DFT results

| compound | space group | functional | result |
|---|---|---|---|
| tetragonal Ge₅SbTe₄ | I4/mmm | r2SCAN+rVV10 | interband part of Im ε(ω) at a photon energy of 0.5 eV 93; interband part of Im ε(ω) at a photon energy of 0.75 eV 88; interband part of Im ε(ω) at a photon energy of 1 eV 88; interband part of Im ε(ω) at a photon energy of 1.25 eV 133; interband part of Im ε(ω) at a photon energy of 1.5 eV 89; interband part of Im ε(ω) at a photon energy of 2 eV 31 |
| orthorhombic DyMnGe | Pnma | DFT (r2SCAN) | interband part of Im ε(ω) at a photon energy of 0.5 eV 35; interband part of Im ε(ω) at a photon energy of 0.75 eV 26; interband part of Im ε(ω) at a photon energy of 1 eV 21; interband part of Im ε(ω) at a photon energy of 1.25 eV 23; interband part of Im ε(ω) at a photon energy of 1.5 eV 21; interband part of Im ε(ω) at a photon energy of 2 eV 14 |
| LaGeF | Cmcm | DFT (r2SCAN) | interband part of Im ε(ω) at a photon energy of 0.5 eV 3.7; interband part of Im ε(ω) at a photon energy of 0.75 eV 2.0; interband part of Im ε(ω) at a photon energy of 1 eV 7.5; interband part of Im ε(ω) at a photon energy of 1.25 eV 8.6; interband part of Im ε(ω) at a photon energy of 1.5 eV 8.1; interband part of Im ε(ω) at a photon energy of 2 eV 13 |
| In4Sn | C2/m | DFT (r2SCAN) | interband part of Im ε(ω) at a photon energy of 0.5 eV 134; interband part of Im ε(ω) at a photon energy of 0.75 eV 59; interband part of Im ε(ω) at a photon energy of 1 eV 50; interband part of Im ε(ω) at a photon energy of 1.25 eV 39; interband part of Im ε(ω) at a photon energy of 1.5 eV 36; interband part of Im ε(ω) at a photon energy of 2 eV 20 |
| hexagonal In₅Sb | P6̄2m | DFT (r2SCAN) | interband part of Im ε(ω) at a photon energy of 0.5 eV 164; interband part of Im ε(ω) at a photon energy of 0.75 eV 108; interband part of Im ε(ω) at a photon energy of 1 eV 74; interband part of Im ε(ω) at a photon energy of 1.25 eV 51; interband part of Im ε(ω) at a photon energy of 1.5 eV 35; interband part of Im ε(ω) at a photon energy of 2 eV 19 |
| Mg2NiRh | P4/mmm | DFT (r2SCAN) | interband part of Im ε(ω) at a photon energy of 3 eV 7.4; interband part of Im ε(ω) at a photon energy of 5 eV 4.5 |
| CrFeAlB2 | Amm2 | DFT (r2SCAN) | interband part of Im ε(ω) at a photon energy of 0.5 eV 37; interband part of Im ε(ω) at a photon energy of 0.75 eV 27; interband part of Im ε(ω) at a photon energy of 1 eV 19; interband part of Im ε(ω) at a photon energy of 1.25 eV 20; interband part of Im ε(ω) at a photon energy of 1.5 eV 24; interband part of Im ε(ω) at a photon energy of 2 eV 19 |
| Ti2AlGe3 | Amm2 | DFT (r2SCAN) | interband part of Im ε(ω) at a photon energy of 0.5 eV 40; interband part of Im ε(ω) at a photon energy of 0.75 eV 35; interband part of Im ε(ω) at a photon energy of 1 eV 27; interband part of Im ε(ω) at a photon energy of 1.25 eV 28; interband part of Im ε(ω) at a photon energy of 1.5 eV 23; interband part of Im ε(ω) at a photon energy of 2 eV 22 |
| orthorhombic ZrPd₄Pt | Cmmm | DFT (r2SCAN) | interband part of Im ε(ω) at a photon energy of 0.5 eV 47; interband part of Im ε(ω) at a photon energy of 0.75 eV 40; interband part of Im ε(ω) at a photon energy of 1 eV 35; interband part of Im ε(ω) at a photon energy of 1.25 eV 31; interband part of Im ε(ω) at a photon energy of 1.5 eV 26; interband part of Im ε(ω) at a photon energy of 2 eV 26 |
| Ca3LaIn4 | P4/mmm | DFT (r2SCAN) | interband part of Im ε(ω) at a photon energy of 3 eV 8.5; interband part of Im ε(ω) at a photon energy of 5 eV 4.7 |
| NiInGa | F-43m | DFT (r2SCAN) | interband part of Im ε(ω) at a photon energy of 0.5 eV 21; interband part of Im ε(ω) at a photon energy of 0.75 eV 29; interband part of Im ε(ω) at a photon energy of 1 eV 12; interband part of Im ε(ω) at a photon energy of 1.25 eV 5.9; interband part of Im ε(ω) at a photon energy of 1.5 eV 5.8; interband part of Im ε(ω) at a photon energy of 2 eV 11 |
| rhombohedral Sc₄Pd₂AuGa | R3̄m | DFT (r2SCAN) | interband part of Im ε(ω) at a photon energy of 3 eV 6.7; interband part of Im ε(ω) at a photon energy of 5 eV 12 |
| cubic YScFe₄ | F4̄3m | DFT (r2SCAN) | interband part of Im ε(ω) at a photon energy of 0.5 eV 50; interband part of Im ε(ω) at a photon energy of 0.75 eV 35; interband part of Im ε(ω) at a photon energy of 1 eV 35; interband part of Im ε(ω) at a photon energy of 1.25 eV 26; interband part of Im ε(ω) at a photon energy of 1.5 eV 25; interband part of Im ε(ω) at a photon energy of 2 eV 24 |
| tetragonal NbFe₂Pt₃ | P4/mmm | DFT (r2SCAN) | interband part of Im ε(ω) at a photon energy of 0.5 eV 50; interband part of Im ε(ω) at a photon energy of 0.75 eV 53; interband part of Im ε(ω) at a photon energy of 1 eV 53; interband part of Im ε(ω) at a photon energy of 1.25 eV 51; interband part of Im ε(ω) at a photon energy of 1.5 eV 41; interband part of Im ε(ω) at a photon energy of 2 eV 30 |
| hexagonal Ta₂PtGa₃ | P6₃/mmc | DFT (r2SCAN) | interband part of Im ε(ω) at a photon energy of 3 eV 18; interband part of Im ε(ω) at a photon energy of 5 eV 14 |
| PdAuAl2 | P4/mmm | DFT (r2SCAN) | interband part of Im ε(ω) at a photon energy of 0.5 eV 24; interband part of Im ε(ω) at a photon energy of 0.75 eV 18; interband part of Im ε(ω) at a photon energy of 1 eV 9.5; interband part of Im ε(ω) at a photon energy of 1.25 eV 8.7; interband part of Im ε(ω) at a photon energy of 1.5 eV 15; interband part of Im ε(ω) at a photon energy of 2 eV 21 |